DFT results

At the GW (G0W0@PBE) level, wurtzite gallium nitride shows a calculated E_gap of 3.1 eV. Experiment gives it a band gap of 3.3 eV (0 K, direct).
At the r2SCAN level, Li2Fe2PAs [P4mm] (+2% isotropic strain within the (110) plane) shows a calculated E_gap of 0.0 eV.
At the mBJ level, Mg2CdZn2O5 [R3m] (under uniaxial strain of +3% in the [0001] direction, other dimensions fixed) shows a calculated E_gap of 1.9 eV.
At the GFN1-xTB (tight binding) level, SiGe [Pmma] (+3% biaxial strain in the (010) plane) shows a calculated E_gap of 0.0 eV. When Si0.5Ge0.5 (alloy, amorphous) is measured, the optical gap is 1.43 eV (film, hydrogenated a-Si,Ge:H, about 50 at.% Ge, magnetron sputtered, Tauc plot).
At the HSE06@PBE level, RbZnCO3F [P-6m2] (lattice parameters set to KZnCO3F values) shows a calculated E_gap of 3.1 eV.
According to PBEsol+D3, Ga2NP [Cm] has a calculated E_gap of 0.0 eV.
According to r2SCAN, Ti4NbN5 [C2/m] (+1% isotropic strain within the (010) plane) has a calculated E_gap of 0.0 eV.
At the PBE level, Pd2GeBi [Cm] (at 2.5 gigapascals) shows a calculated E_gap of 0.0 eV.